First-principles data

## an O vacancy with added H near the interface of HfO2 on GaN(0001), 0.8 Å into the amorphous HfO2 from interface 1, the Ga face, (0001), of GaN against HfO2
HSE results
remark: one site in one model
total spin magnetisation in charge state +1: 0.00 μ_B
length of the shortest bond formed by the H atom, with Ga, charge state +1: 1.647 angstrom
intrinsic atomic orbital (IAO) partial charge of H in charge state +1: -0.22 e

## interstitial H near the interface of Al2O3 on cation-terminated In0.5Ga0.5As(001), 7.3 Å into the In0.5Ga0.5As from interface 1, the upper cation-terminated (001) face of In0.5Ga0.5As against Al2O3, bonded to 1 As at charge +1, bonded to 1 Ga at charge -1
HSE results
remark: one site in one model
total spin magnetisation in charge state -1: 0.00 μ_B
length of the shortest bond formed by the H atom, with Ga, charge state -1: 1.649 angstrom
intrinsic atomic orbital (IAO) partial charge of H in charge state -1: -0.19 e

## oxygen interstitial near the heterointerface of an amorphous Al₂O₃ film on amorphous InGaZn₄O₇, host a-Al₂O₃, depth from interface 2: 0.3 Å, bonded neighbors: 3 Al at q = 0, 3 Al at q = -2
HSE results
remark: one site in one model; the defect moves or rebonds away from this site
total spin magnetisation in charge state -2: 0.00 μ_B
length of the shortest bond formed by the O atom, with Al, charge state -2: 1.729 angstrom
intrinsic atomic orbital (IAO) partial charge of O in charge state -2: -0.91 e

## C on Si's site with added F near the interface of nitrided SiO2 on the polar faces of 4H-SiC, 3.2 Å deep on the 4H-SiC side of interface 1, nitrided SiO₂/Si-face 4H-SiC(0001)
HSE results
remark: one site in one model
total spin magnetisation in charge state -1: 0.00 μ_B

## O vacancy with added H and F near the interface of monoclinic HfO2(001) on amorphous SiO2, located in the monoclinic-phase HfO₂, 0.2 Å off interface #1
HSE results
remark: one site in one model
total spin magnetisation in charge state +2: 0.00 μ_B

## V_O near the a-La₂O₃/a-HfO₂ interface, z = 1.3 Å into a-HfO₂ (z = 0 at interface 1), bonding neighbors: 3 Hf, 1 La
HSE results
remark: one site in one model
total spin magnetisation in charge state +1: 1 μ_B
shortest Hf-La internuclear distance across the vacancy with the defect in charge state +1: 3.43 angstrom
largest local magnetic moment by Hirshfeld analysis, on Hf, charge state +1: 0.18 μ_B

## N on Ge's site with added H near the interface of pseudomorphic Si0.5Ge0.5 on Si(001), 3.1 Å into the Si0.5Ge0.5 from interface 1
HSE results
remark: one site in one model; the passivant doesn't stay bonded at the defect
total spin magnetisation in charge state -2: 0.00 μ_B

## substitutional As at the Si dangling-bond site (three N neighbours) near the interface between Si₃N₄ and the polar faces of Al₀.₂₅Ga₀.₇₅N, interface 2 between Al₀.₂₅Ga₀.₇₅N (N face, (000-1)) and amorphous Si₃N₄, 1.0 Å into the Si₃N₄
HSE results
remark: one site in one model
total spin magnetisation in charge state 0: 0.00 μ_B
length of the shortest bond formed by the As atom, with N, charge state 0: 1.895 angstrom
intrinsic atomic orbital (IAO) partial charge of As in charge state 0: 1.01 e

## near-interface H interstitial in Si₃N₄/Si(111), host a-Si₃N₄, depth from interface 2: 3.1 Å, bonded neighbors: 2 Si at q = +1, 1 Si at q = -1
HSE results
remark: one site in one model; its depth differs with its charge
total spin magnetisation in charge state -1: 0.00 μ_B
length of the shortest bond formed by the H atom, with Si, charge state -1: 1.455 angstrom
intrinsic atomic orbital (IAO) partial charge of H in charge state -1: -0.14 e

## nitrogen substituting for oxygen near the interface of amorphous HfO₂ on amorphous InGaZn₄O₇, layer: amorphous HfO₂, distance from interface 2: 1.7 Å, bonded atoms: 3 Hf
HSE results
remark: one site in one model
total spin magnetisation in charge state 0: 1 μ_B
length of the shortest bond formed by the N atom, with Hf, charge state 0: 2.125 angstrom
intrinsic atomic orbital (IAO) partial charge of N in charge state 0: -0.73 e
largest local magnetic moment by Hirshfeld analysis, on N, charge state 0: 0.67 μ_B

## Al on Ga's site near the interface of amorphous Al2O3 on amorphous InGaZnO4, 0.3 Å into the amorphous InGaZnO4 from interface 2, at a site bonded to 5 O
HSE results
remark: one site in one model
total spin magnetisation in charge state +1: 1 μ_B
length of the shortest bond formed by the Al atom, with O, charge state +1: 1.806 angstrom
intrinsic atomic orbital (IAO) partial charge of Al in charge state +1: 1.29 e
largest local magnetic moment by Hirshfeld analysis, on O, charge state +1: 0.49 μ_B

## a Ga vacancy near the interface of SiO2 on GaN(1-100), 1.5 Å into the GaN from interface 2, at a site bonded to 4 N
HSE results
remark: one site in one model
total spin magnetisation in charge state -2: 1 μ_B
shortest N-N distance across the vacancy in charge state -2: 3.54 angstrom
largest local magnetic moment by Hirshfeld analysis, on N, charge state -2: 0.78 μ_B

## N on O's site near the interface of Al2O3 on GaN(0001), 2.7 Å into the amorphous Al2O3 from interface 1, the Ga face, (0001), of GaN against Al2O3, at a site bonded to 3 Al
HSE results
remark: one site in one model
total spin magnetisation in charge state +1: 0.00 μ_B
length of the shortest bond formed by the N atom, with O, charge state +1: 1.473 angstrom
intrinsic atomic orbital (IAO) partial charge of N in charge state +1: -0.66 e

## an N dangling bond (backed by two Si) with Se in place of the N near the interface of Si3N4 on the polar faces of GaN, 2.5 Å into the amorphous Si3N4 from interface 2, the N face, (000-1), of GaN against Si3N4
HSE results
remark: one site in one model
total spin magnetisation in charge state +2: 0.00 μ_B
length of the shortest bond formed by the Se atom, with N, charge state +2: 1.955 angstrom
intrinsic atomic orbital (IAO) partial charge of Se in charge state +2: 0.14 e

## P on S's site in free-standing monolayer MoS2 (2H) under 2% biaxial tension
HSE results
remark: such sites, shapes and spins missed their lab check
total spin magnetisation (q = +1): 0.0 μ_B
d_min(P–Mo) in charge state +1: 2.36 angstrom
total spin magnetisation (q = 0): 1 μ_B
d_min(P–Mo) in charge state 0: 2.38 angstrom
Bader charge of the P atom in charge state 0: -0.39 e
total spin magnetisation (q = -1): 0.0 μ_B

## germanium vacancy close to the Ge(001)/HfO₂ interface, 0.5 Å into the Ge from interface 1, the upper (001) face of Ge against HfO2, at a site bonded to 2 Ge + 2 O
HSE results
remark: one site in one model
total spin magnetisation in charge state -1: 1 μ_B
shortest O-Ge internuclear distance across the vacancy with the defect in charge state -1: 1.77 angstrom
largest local magnetic moment by Hirshfeld analysis, on Ge, charge state -1: 0.11 μ_B

## SiO₂ on Si(110), Si dangling bond (backed by three Si, a centre of the Pb family) with added Cl near the interface, d_int = 0.8 Å (in Si, from interface #2)
HSE results
remark: one site in one model
total spin magnetisation in charge state 0: 0.00 μ_B
length of the shortest bond formed by the Cl atom, with Si, charge state 0: 2.043 angstrom
intrinsic atomic orbital (IAO) partial charge of Cl in charge state 0: -0.24 e

## O_i near the Al₂O₃/4H-SiC(0001) interface, 0.4 Å into the amorphous Al2O3 from interface 2, the C face, (000-1), of 4H-SiC against Al2O3, bonded to 1 C + 2 Si at charge +2, bonded to 1 Al + 1 C at charge -2
HSE results
remark: one site in one model
total spin magnetisation in charge state 0: 0.00 μ_B
length of the shortest bond formed by the O atom, with C, charge state 0: 1.453 angstrom
intrinsic atomic orbital (IAO) partial charge of O in charge state 0: -0.68 e

## aluminum vacancy (V_Al) in the vicinity of the Al₂O₃/Al₀.₂₅Ga₀.₇₅N(0001) interface, depth 3.4 Å in Al₀.₂₅Ga₀.₇₅N, interface 1 = Ga-polar (0001) Al₀.₂₅Ga₀.₇₅N meeting Al₂O₃, 4 N nearest neighbours
HSE results
remark: one site in one model
total spin magnetisation in charge state -1: 2 μ_B
shortest N-N distance across the vacancy in charge state -1: 3.52 angstrom
largest local magnetic moment by Hirshfeld analysis, on N, charge state -1: 0.75 μ_B

## a regular Si atom (as a self-trapping site) near the interface of HfO2/SiO2 on Si(001), 2.4 Å into the amorphous SiO2 from interface 1, the upper (001) face of Si against SiO2, at a site bonded to 4 O
HSE results
remark: one site in one model
total spin magnetisation in charge state 0: 0.00 μ_B

## oxygen interstitial near the heterointerface of an amorphous ZrO₂ film on amorphous Al₂O₃, in amorphous Al₂O₃, 4.9 Å away from interface 1, relaxed coordination 2 × Al + 1 × O in charge state +2 and 4 × Al in charge state -2
HSE results
remark: one site in one model
total spin magnetisation in charge state +1: 1 μ_B
d(O–O), shortest bond of the O atom, q = +1: 1.298 angstrom
intrinsic atomic orbital (IAO) partial charge of O in charge state +1: -0.20 e
largest local magnetic moment by Hirshfeld analysis, on O, charge state +1: 0.51 μ_B

## 2 F added to a regular Si-Si bond near the interface of SiO₂ on Si-strained Si₀.₇₅Ge₀.₂₅(001), d_int = 1.5 Å (in Si₀.₇₅Ge₀.₂₅, from interface #1)
HSE results
remark: one site in one model; its depth differs with its charge
total spin magnetisation in charge state 0: 0.00 μ_B

## interstitial H near the interface of GeO2 on Ge(110), 1.3 Å into the amorphous GeO2 from interface 2, bonded to 1 O at charge +1, bonded to 1 O at charge -1
HSE results
remark: one site in one model; the H stays a proton, with its electrons on the stack's own atoms; its depth differs with its charge
total spin magnetisation in charge state -1: 0.00 μ_B
length of the shortest bond formed by the H atom, with O, charge state -1: 0.969 angstrom
intrinsic atomic orbital (IAO) partial charge of H in charge state -1: 0.38 e

## V_O near the a-Y₂O₃/a-SiO₂ interface, layer: amorphous Y₂O₃, distance from interface 1: 3.7 Å, bonded atoms: 3 Y
HSE results
remark: one site in one model
total spin magnetisation in charge state +1: 1 μ_B
shortest Y-Y distance across the vacancy in charge state +1: 3.78 angstrom
largest local magnetic moment by Hirshfeld analysis, on Y, charge state +1: 0.23 μ_B